First-principles data

CsK2CdF5 (space group Immm), neutral K_i center, relative to the pure elements, supercell of 36 atoms
functional: HSE06
remark: doubtful: it includes the strain energy of another functional's geometry
defect formation energy: 1.75 eV

(100) CsRbPdSe2 surface (space group Imm2), film 3.8 angstroms in thickness
functional: r²SCAN
mean distance to the nearest neighbour: 2.787 Å
distance between the film's outermost nuclei: 3.112 Å
shortest distance between two atoms: 2.300 Å

ordered Mg0.2Zn0.8O (space group Immm), Ga_Zn center (site 1 of 2), site fraction 1/20
functional: r²SCAN
substitution energy: 0.69 eV

Ag3Cu7 (space group P4/mmm), (101) surface, 8.4 Å film
functional: LDA
calculated band gap: 0.00 eV